Simulation summary

WCoMg2O6 (space group No. 146), Li_Mg defect (site 1 of 2), 1 of 8 replaced by r2SCAN meta-GGA → net spin moment of the cell 13 μB
Ca4AsBiO (space group No. 107), H_O defect, 1 of 5 replaced by optPBE-vdW → net spin moment of the cell 0.989 μB, largest spin moment on one atom 0.060 μB
Cu2BaGeS4 (space group No. 152), H_i⁰ defect, calculated in a cell of 24 atoms by DFT-LDA (remark: doubtful: the moment doesn't fit the electron count, so bands are partly filled on this k-mesh) → net spin moment of the cell 0.530 μB, largest spin moment on one atom 0.097 μB
chalcopyrite ZnSnP2 (space group I-42d), Hf substituting for Zn, 1 in 8 by r2SCAN+D3(BJ)-ATM (remark: doubtful: the moment doesn't fit the electron count, so bands are partly filled on this k-mesh) → net spin moment of the cell 0.603 μB, largest spin moment on one atom 0.156 μB
RhAgGeS4 (space group No. 74), Sb_S defect (next to 1 Ag, 1 Ge and 2 Rh), 1 of 16 replaced by MS0 (remark: doubtful) → net spin moment of the cell 0.240 μB, largest spin moment on one atom 0.027 μB
Al6As5Sb (space group No. 146), Sb_i⁰ defect, calculated in a cell of 48 atoms by r2SCAN+D3(BJ) → net spin moment of the cell 1 μB, largest spin moment on one atom 0.192 μB
wolframite NbInO4, Pt_In defect, 1 of 8 replaced by GGA-PBEsol → net spin moment of the cell 1 μB, largest spin moment on one atom 0.452 μB
beta-Y2Si2O7, Rh_Si defect, 1 of 6 replaced by r2SCAN+rVV10 → net spin moment of the cell 1 μB, largest spin moment on one atom 0.498 μB